{"formula": "rhombohedral KNbO3", "case": "element: O", "xc": "harmonic phonons in HSE06 (as a correction to r2SCAN's)", "root-mean-square displacement of O along one axis at 0 K by HSE06 [Å]": 0.0571, "root-mean-square displacement of O along one axis at 298 K by HSE06 [Å]": 0.082}